Computed values

## Mo6Ta5W (space group Immm, No. 71), neutral N interstitial, 24-site supercell, all Δμ = 0 relative to the elemental phases
DFT (PBEsol) results
formation energy: -0.77 eV

## Al4O11Y4 (space group Pm, No. 6), neutral Al monovacancy (5-fold site), 38-site supercell, all Δμ = 0 relative to the elemental phases
hybrid DFT (HSE06) results
formation energy: 2.60 eV